First-principles data

- CoRe2O8·4H2O (space group P-1, no. 2): r2SCAN+U+rVV10 magnitude of m_s(Co) with SOC 2.63 Bohr magnetons, total spin magnetic moment with spin-orbit coupling 3.00 μB per formula unit
- Na2U2HfTe6 (space group C2/m): r2SCAN+rVV10 μ_0M_s 0.19 T, spin polarization at E_F 100 %
- strontium copper uranium sulfide (Sr2CuUS5) (space group Cmc2_1, no. 36): r²SCAN volume 23.6 Å³/atom
- cadmium indium bromide (CdIn6Br8) (space group R-3, no. 148): r2SCAN+rVV10 shifted to the HSE06 gap long-wavelength limit of the optical refractive index n_∞ 2.32, electronic dielectric constant 5.40, n(589 nm) 2.53, zero-frequency electronic birefringence Δn(0) 0.033, birefringence at a wavelength of 589 nm 0.074, Abbe's number 7.4